Calculated properties

With r2SCAN+rVV10, we obtain for GaScBa$_2$Se$_5$ [Cmc2$_1$, No. 36] an absolute value of the nuclear quadrupole coupling constant of gallium of 18.0 MHz and a highest NQR transition frequency for Ga of 9.45 MHz.

With r2SCAN+U, we obtain for MoCrGa$_2$O$_6$ [C2/c, No. 15] an absolute value of the nuclear quadrupole coupling constant of chromium of 7.18 MHz, a highest NQR transition frequency for Cr of 3.64 MHz, an EFG tensor eigenvalue V$_{zz}$ for Mo of -3.40 ×10²¹ V/m², a molybdenum electric field gradient (EFG) asymmetry parameter of 0.27, an absolute value of the nuclear quadrupole coupling constant of molybdenum of 1.81 MHz and a highest NQR transition frequency for Mo of 0.535 MHz.